Compound	Symmetry	Case	Theory	Copper acceptor ionization energy [eV]	Energy separation between the deepest defect level and the nearest band edge [eV]
Zn3As2Se6	#217	point defect Cu_Zn	r²SCAN+rVV10, against HSE06's band edges	1.22	1.22